First-principles data

Er2Mn2O7 in Fd-3m by DFT-r2SCAN → formation energy -3.0 eV/atom
HgGa4Sb4Te in R3m by DFT-HSE06 → computed least direct gap 0.57 eV
Bi7AlTi16O44 in P1 by r2SCANh → computed band gap with spin-orbit coupling 3.47 eV, density 5.98 g/cm³, energy above competing phases 36 meV/atom
TiCo6P4 in P-6m2 by DFT-r2SCAN → volume 11 Å³/atom
Cs2WF7 in C2/c by r2SCAN+U (remark: the magnetic order is undecided) → largest atomic moment 0.47 μB, magnetisation 0.06 T, lead of parallel spins over the best other order 0.0 meV per magnetic atom
CuPt2Te6 in P-31m by r2SCAN+D4 → net magnetic moment 0.0 μB/atom
Cd2Sn2AsP3 in C2 by DFT-r2SCAN → volume 26 Å³/atom
Cu2HgSnTe2S2 in Fmm2, (001) surface by r2SCAN+rVV10 → surface energy 0.4 J/m2
ordered K0.5Na0.5MgSi2O5F in C2 by DFT-r2SCAN → net magnetic moment 0.0 μB/atom
SmCoB in P4/nmm by DFT-r2SCAN (remark: 4f moments left out) → net magnetic moment 0.0 μB/atom
Ba3Nb16O23 in Cmmm by DFT-r2SCAN → density 6.90 g/cm³, energy above competing phases -6 meV/atom, cohesive energy 6.78 eV/atom, states at Fermi level 0.17 per eV per atom
ZnAlSbTe in R3m, (11-20) surface by band alignment (HSE06, as a correction to r2SCAN+rVV10) → margin for making hydrogen at pH 7 by HSE06 0.74 eV, margin for making oxygen at pH 7 by HSE06 0.09 eV, limiting margin for splitting neutral water by HSE06 at the most stable face 0.09 eV